First-principles data

I-42m NiSi3P4(102) on Pbcn MgNb2O6(110), fit 2
functional: r2SCAN+rVV10
ideal work of separation (W$_{sep}$): 0.803 J m-2
shortest distance across the interface: 1.66 angstrom
dipole-induced potential shift at the interface: 1.00 eV

P63/mmc Tm(10-10) on Fm-3m BaTe(100)
functional: r2SCAN+rVV10 with HSE06 band edges
remark: this method failed a lab check: a barrier's change between two metals on one substrate; 4f levels left out
Schottky barrier to the conduction band: 0.0885 eV
Schottky barrier to the valence band: 1.96 eV

BaB$_2$S$_4$ (Cc)
functional: r2SCAN+rVV10
formation energy: -1.2 eV atom⁻¹

MgS (100) [Fm$\bar{3}$m]/Sc$_4$C$_3$ (100) [I$\bar{4}$3d] interface
functional: r2SCAN+rVV10
ideal work of separation (W$_{sep}$): 0.842 J m-2
shortest distance across the interface: 2.55 angstrom
dipole-induced potential shift at the interface: 0.230 eV

Sc$_2$ZrTe$_4$ (C2/m)
functional: r2SCAN+rVV10
computed E$_{gap}$: 0.0 eV

Ba$_2$CaP$_2$ (Cmcm)
functional: the Wannier-Mott model (on r2SCAN's masses and permittivity)
remark: by the Wannier-Mott model
computed binding energy of the exciton associated with the optical gap: 0.06 eV

a-HfO$_2$ with an Au$_3$Mg metal gate
functional: DFT-r2SCAN
remark: a learned potential made the glass
work function of the metal surface exposed by separating the interface: 3.74 eV
unrelaxed work of separation: 1.64 J m-2

Pt$_2$Si (101) [I4/mmm]/TiAl$_3$ (101) [I4/mmm] interface
functional: r2SCAN+rVV10
ideal work of separation (W$_{sep}$): 3.65 J m-2
shortest distance across the interface: 2.38 angstrom
work function of Pt$_2$Si minus that of TiAl$_3$: 0.513 eV

2D heterostructure SnO/PbFI
functional: r2SCAN+rVV10
interlayer binding energy: 9.23 meV/Å²
interlayer distance: 4.01 angstrom
interface dipole (ID): 0.0853 eV

AlInP$_2$ (100) [P$\bar{4}$m2] [zincblende (110)]/BAsO$_4$ (100) [I$\bar{4}$] interface, fit 2
functional: r2SCAN+rVV10
ideal work of separation (W$_{sep}$): 0.750 J m-2
shortest distance across the interface: 1.61 angstrom
dipole-induced potential shift at the interface: -0.797 eV

CsBr (110) [Pm$\bar{3}$m]/GeTe (11$\bar{2}$0) [R3m] interface
functional: r2SCAN+rVV10
ideal work of separation (W$_{sep}$): 0.343 J m-2
shortest distance across the interface: 3.27 angstrom
dipole-induced potential shift at the interface: -1.01 eV

LiPb (11$\bar{2}$0) [R$\bar{3}$m]/SrIn$_2$P$_2$ (10$\bar{1}$0) [P6$_3$/mmc] interface, fit 4
functional: r2SCAN+rVV10
shortest distance across the interface: 2.67 angstrom
dipole-induced potential shift at the interface: 0.229 eV

Im-3m Ta(110) on Pnma LaLuO3(100)
functional: r2SCAN+rVV10 with HSE06 band edges
remark: this method failed a lab check: a barrier's change between two metals on one substrate
Schottky barrier to the conduction band: 1.91 eV
Schottky barrier to the valence band: 4.65 eV

CoSi$_2$ (111) [Fm$\bar{3}$m]/Li$_2$O (111) [Fm$\bar{3}$m] interface
functional: r2SCAN+rVV10
remark: this method failed a lab check: work of separation
ideal work of separation (W$_{sep}$): 0.495 J m-2

BaCu$_2$S$_2$ (001) [Pnma] on LaScO$_3$ (111) [Pnma]
functional: r2SCAN+rVV10 with HSE06 band edges
valence band step from LaScO$_3$ to BaCu$_2$S$_2$: 2.20 eV
conduction band step from LaScO$_3$ to BaCu$_2$S$_2$: -1.61 eV

VN (100) [Fm$\bar{3}$m]/InP (110) [F$\bar{4}$3m] interface, fit 2
functional: r2SCAN+rVV10
shortest distance across the interface: 2.58 angstrom
dipole-induced potential shift at the interface: -0.962 eV

2D heterostructure WSeS/ZrSe$_2$
functional: HSE06 with r2SCAN's spin-orbit shift
computed bandgap of ZrSe$_2$: 1.08 eV
computed bandgap of WSeS: 1.90 eV

P63/mmc MoSe2(0001) on Fm-3m Na2O(111)
functional: r2SCAN+rVV10 with HSE06 band edges
valence band step from Na$_2$O to MoSe$_2$: -0.257 eV
conduction band step from Na$_2$O to MoSe$_2$: -2.45 eV

GaAs/GaAs0.9375P0.0625 on GaAs(001)
functional: HSE06 + SOC
conduction band step from GaAs to GaAs$_{0.9375}$P$_{0.0625}$: 0.0300 eV
valence band step from GaAs$_{0.9375}$P$_{0.0625}$ to GaAs: 0.0201 eV
computed bandgap of GaAs: 1.30 eV
computed bandgap of GaAs$_{0.9375}$P$_{0.0625}$: 1.35 eV

Ba$_2$ZnBi$_2$ (011) [Ibam] on ZrSe$_3$ (001) [P2$_1$/m]
functional: r2SCAN+rVV10 with HSE06 band edges
valence band step from ZrSe$_3$ to Ba$_2$ZnBi$_2$: 1.30 eV
conduction band step from ZrSe$_3$ to Ba$_2$ZnBi$_2$: 0.390 eV

a-SiO$_2$ with a Mo$_3$Ti metal gate
functional: r2SCAN with HSE06 band edges
remark: a learned potential made the glass; doubtful
Schottky barrier to the valence band: 5.22 eV

SrGa$_4$ (103) [I4/mmm]/Ag$_2$ZnSnS$_4$ (103) [I$\bar{4}$2m] interface
functional: r2SCAN+rVV10
shortest distance across the interface: 2.35 angstrom
dipole-induced potential shift at the interface: -0.697 eV

BaTiO3/Ba0.5Sr0.5Hf0.25Ti0.75O3 on KNbO3(001)
functional: a dielectric-dependent hybrid + SOC
valence band step from Ba$_{0.5}$Sr$_{0.5}$Hf$_{0.25}$Ti$_{0.75}$O$_3$ to BaTiO$_3$: 0.293 eV
computed bandgap of BaTiO$_3$: 3.18 eV
computed bandgap of Ba$_{0.5}$Sr$_{0.5}$Hf$_{0.25}$Ti$_{0.75}$O$_3$: 3.50 eV

Zn$_x$Cd$_{1-x}$Se (x = 0.3125)/Cd$_{0.4375}$Mg$_{0.5625}$S$_{0.9375}$Se$_{0.0625}$ heterojunction on a (001) InP substrate
functional: HSE06 + SOC
conduction band step from Zn$_{0.3125}$Cd$_{0.6875}$Se to Cd$_{0.4375}$Mg$_{0.5625}$S$_{0.9375}$Se$_{0.0625}$: 0.601 eV
valence band step from Cd$_{0.4375}$Mg$_{0.5625}$S$_{0.9375}$Se$_{0.0625}$ to Zn$_{0.3125}$Cd$_{0.6875}$Se: 0.884 eV
computed bandgap of Zn$_{0.3125}$Cd$_{0.6875}$Se: 1.56 eV
computed bandgap of Cd$_{0.4375}$Mg$_{0.5625}$S$_{0.9375}$Se$_{0.0625}$: 3.04 eV